Simulation summary

Sn on the Hf site complexed with interstitial N in monoclinic hafnium oxide in P21/c (charge +2, spin 1/2, about C1 symmetry, nucleus: Hf with 7 O at 2.02 to 2.26 Å and 1 N at 2.94 Å, 2.94 Å from the atom with the most spin) was studied in PBEsol on HSE06 geometries, where its net spin within the atom's Voronoi cell equals 0.009 electrons.